We ran r2SCAN on HSE06 geometries on platinum on the zirconium site in monoclinic zirconium(IV) oxide (charge +2, spin 1, about C1 symmetry, nucleus: O with 1 Pt at 1.93 Å and 2 Zr at 2.12 to 2.20 Å, 2.66 Å from the atom with the most spin) (remark: a lower, rearranged state exists; in a test radical the isotropic part was over 25% off the all-electron value) and found that its ¹⁷O Fermi contact term is -7.93 MHz and its A_dip(¹⁷O) (A∥ = A_iso + 2A_dip) is -8.51 MHz. When Ag on Zn's site next to a vacancy of O in wurtzite ZnO in P63mc (charge 0, spin 1/2, about Cs symmetry, nucleus: O with 4 Zn at 1.93 to 1.99 Å, 3.13 Å from the atom with the most spin) is calculated with PBEsol on HSE06 geometries (remark: this charge is never the stable one), the ¹⁷O Fermi contact term is -11.0 MHz, the A_dip(¹⁷O) (A∥ = A_iso + 2A_dip) is -5.71 MHz, the oxygen-17 quadrupole coupling constant (QCC) is -0.84 MHz and the Voronoi spin population of the atom is 0.036 electrons.